First-principles data

crystal	symmetry	system	theory	result
Sn3Si	P3m1, no. 156	-	GGA-PBEsol	formation energy per atom 0.12 eV/atom
Al2AsP	P21/m, no. 11	-	DFT-LDA	formation energy per atom -0.28 eV/atom
InGa3N4	P3m1, no. 156	-	GGA-PBEsol	volume 12.3 Å³/atom
WTe2	-	sheet	HSE06+D3(BJ)-ATM	ionization potential (IP) 4.98 eV
CaO	-	(001) film, about 14 Å thick, with Sr for the outermost Ca	rSCAN	ionization potential (IP) 3.12 eV
M'-YTaO4	P2/c	neutral Y vacancy, 24-atom cell, from the pure elements	GGA-PBE	formation enthalpy 14.19 eV
PtSn4	Ccce, no. 68	(001) facet, 6.5 Å slab	GGA-PBE	avg. NN distance r_NN 2.673 Å; separation of the film's two opposite outermost atomic planes 5.017 Å; closest atom–atom distance 2.658 Å
CoAuAs2S2	P21	(100) surface, 11.8 Å film	GGA-PBE	DOS within ~0.2 eV of E_F 0.489 states/eV per atom